Simulation summary

At the r2SCAN+rVV10 level, In₄Se₃ (Pnnm) shows a bulk modulus of 34 GPa.
According to r²SCAN, CdSiN₂ (Pna2₁) has a shear modulus of 97 GPa and an elastic modulus of 248 GPa.
According to r2SCAN+rVV10, TlAlTe₂ (I4/mcm) has a bulk modulus of 29 GPa.
At the r2SCAN+rVV10 level, the (0001) surface of MgZr2 (R-3m) shows a WF of 3.2 eV.
At the r2SCAN+rVV10 level, Al₂BiP (I4̄2d) shows a computed lowest direct bandgap of 1.15 eV.
According to r²SCAN, the (110) face of Nb₆RhPd (Pm3̄) has a specific surface energy of 2.7 J/m^2.
At the HSE06 level, Rb₄P₂Se₉ (C2/c) shows a computed lowest direct bandgap of 2.38 eV.
According to r²SCAN, Sr₂Sn (Pnma) (temperature: 900, carriers: electrons, doping: 19) has an AMSET electron mobility along the second-best axis at 900 K of 15 cm²/(V s), a relative contribution of polar optical phonons to electron scattering in the pure crystal at 900 K of 95 %, an inverse electron lifetime due to polar phonons in the impurity-free crystal at 900 K of 153.9 per ps, an AMSET-calculated mobility at 900 K for an electron concentration of 10¹⁹ cm⁻³ of 24 cm²/(V s), an electrical conductivity at an electron concentration of 10¹⁹ cm⁻³ and 900 K (AMSET) of 44 S/cm and a maximum n-type power factor along the best axis at 900 K (AMSET) of 17.1 μW/(cm K²).
According to r²SCAN, Ca₃HgO₄ (Pmmn) has a cell volume per atom of 16 Å³ per atom.
According to PBEsol, with HSE06's band energies, Ag₂BeSnS₄ (I4̄) (carriers: electrons) has a μ_e (best axis, full e–ph matrix elements) of 400 cm²/(V s), an electron mobility perpendicular to the c axis in a tetragonal, trigonal or hexagonal crystal of 380 cm²/(V s), a c-axis electron mobility (tetragonal, trigonal or hexagonal) of 400 cm²/(V s), a μ(m*_DOS/m_0)^(3/2) for electrons of 43 cm²/(V s), a τ_m (electrons) of 54 fs and an absolute value of the Seebeck coefficient S at n = 10¹⁸ cm⁻³ (n-type, same model) of 270 μV/K.
According to r2SCAN+rVV10, ordered CdTe₀.₅S₀.₅ (P3m1) has a lattice contribution to the thermal conductivity at 300 K, maximized over direction (Boltzmann equation, r2SCAN functional) of 4.05 W/mK.
At the HSE06 level, La₃AsS₆ (Cmc2₁) shows a computed electronic band gap of 2.6 eV.
According to HSE06, Sn₃Te₄ (Pm3̄m) has a formation energy per atom of -0.1 eV atom⁻¹.
At the r²SCAN level, BaMgCoN₂ (C2/m) (remark: without scattering by spins) shows a κ_ph,a (300 K, r2SCAN BTE) of 3.51 W/mK, a lattice contribution to the thermal conductivity along b at 300 K (Boltzmann transport, r2SCAN meta-GGA) of 4.67 W/mK, a r2SCAN BTE lattice thermal conductivity along c at 300 K of 4.10 W/mK, an average LTC at 300 K excluding isotope scattering, from r2SCAN Boltzmann transport calculations of 4.65 W/mK and a lattice contribution to the thermal conductivity at 300 K, maximized over direction (Boltzmann equation, r2SCAN functional) of 5.78 W/mK.
According to Boltzmann equation in r2SCAN+rVV10, with Hg's mass set to 112.4, Mg₂HgSeS₂ (Cmc2₁) (temperature: 300, mass of: Hg, mass: 112.4) has an orientation-averaged phonon thermal conductivity at 300 K from the Boltzmann transport equation using r²SCAN and a modified mass for one element of 2.17 W/mK, a largest eigenvalue of κ_lat (r2SCAN, phonon BTE, T = 300 K, one element's mass altered) of 2.77 W/mK, a lattice thermal conductivity along the least conductive direction at 300 K (BTE, r2SCAN, one element's atomic mass modified) of 1.65 W/mK, a ratio of κ_ph along the most conductive direction to that along the least conductive at 300 K with one element assigned a different mass (Boltzmann transport, r²SCAN meta-GGA) of 1.68, an orientationally averaged lattice thermal conductivity κ_l at 300 K with monoisotopic elements and mass substitution on one species (Peierls–Boltzmann equation, r2SCAN) of 2.20 W/mK and an average phonon linewidth-to-frequency ratio at 300 K from the r2SCAN Boltzmann transport equation with the mass of one element modified of 2.67 %.
According to r2SCAN+rVV10, the (110) face of ordered AgIn₀.₅Ga₀.₅TeSe (C2) has a specific surface energy of 0.4 J/m^2.
According to r²SCAN, Lu₂WO₆ (P4₂/mnm) has a net magnetic moment μ of 0.0 μB/atom.
At the r²SCAN level, W₂Si (I4/mcm) shows a second-largest principal plasma energy ħω_p as a fraction of the largest of 0.71, a solar absorptivity of a planar surface of 41 %, a daylight transmittance at a film thickness of 10 nm of 20 %, a −Re(ε)/Im(ε) at a wavelength of 633 nm of 0.00, a spectral reflectance at 633 nm of 52 % and a polarised reflectance contrast ΔR at 633 nm of 8 points.
According to r2SCAN+U, MgCoF₆ (R3̄) has a formation energy per atom of -2.5 eV atom⁻¹.
At the r²SCAN level, Cu₂ZrTe₃ (C2/m) shows a cell volume per atom of 25 Å³ per atom.
According to r²SCAN, ZnGaPS (Pmn2₁) has a net magnetic moment μ of 0.0 μB/atom.
According to r²SCAN, the (010) surface of CaTi2O5 (Cmcm) has a specific surface energy of 0.9 J/m^2.
According to HSE06+D3, ordered Hg₀.₅Zn₀.₅GeAs₂ (I4̄) (temperature: 300) has a maximum directional lattice thermal conductivity κ_lat at T = 300 K (BTE with HSE06 force constants) of 6.32 W/mK, an average isotopically pure lattice thermal conductivity at 300 K (BTE, HSE06) of 6.08 W/mK, a relative weight of the four-phonon channel in the scattering of phonons that carry heat, from HSE06-based Boltzmann transport at 300 K of 14.7 %, a HSE06 BTE mean free path Λ_50 at 50% thermal conductivity accumulation at 300 K of 136.8 nm, a κ_lat (a axis, 300 K, HSE06 BTE) of 6.32 W/mK and a κ_L along b at 300 K (BTE, HSE06) of 6.32 W/mK.
According to r2SCAN+rVV10, Sb₄Te₃ (R3̄m) has a crystallographic density D_x of 6.41 g/cm^3, a ΔE vs. competing phases of 6 meV per atom, a cohesive energy (E_coh) of 2.76 eV atom⁻¹ and a DOS at the Fermi level of 0.03 per eV per atom.
According to HSE06, Rb₂NaMnF₆ (I4/mmm) has a birefringence Δn (λ = 193 nm, HSE06 bands) of 0.101 and a 193 nm refractive index calculated with the HSE06 hybrid functional of 1.60.
According to r²SCAN, K₃Tl₄Te₄ (Immm) has a cell volume per atom of 38 Å³ per atom.
At the r²SCAN level, Y₅Ge₃ (P6₃/mcm) shows a cell volume per atom of 25 Å³ per atom.
At the r2SCAN+U level, MnSb2O4 (P42/mbc) (remark: without scattering by spins) shows a lattice thermal conductivity along the a axis at 300 K from the Boltzmann transport equation with r2SCAN+U of 2.44 W/mK, a lattice contribution to the thermal conductivity along b at 300 K (Peierls–Boltzmann equation, r2SCAN with a Hubbard U correction) of 2.44 W/mK, a κ_ph ∥ c (300 K, BTE, r2SCAN with Hubbard U) of 3.42 W/mK, a phonon thermal conductivity κ_ph in the direction where it is highest, from the Boltzmann equation with r2SCAN+U at 300 K of 3.42 W/mK and an average κ_L at 300 K without isotope scattering (r2SCAN+U, phonon BTE) of 2.79 W/mK.
At the r²SCAN level, the (010) surface of V2SiO5 (P-1) shows a specific surface energy of 1.1 J/m^2.
At the r2SCAN+U+rVV10 level, Li₄CoSbO₆ (C2) shows a cell volume per atom of 9 Å³ per atom.
According to r²SCAN, the (111̄) face of ordered CuGaTe₁.₅Se₀.₅ (C2) has a specific surface energy of 0.4 J/m^2.
According to HSE06 with spin-orbit coupling where it matters, at 300 K, MgCN₂ (R3̄m) (carriers: electrons) has an electron density-of-states effective mass (HSE06) of 2.05 m_e.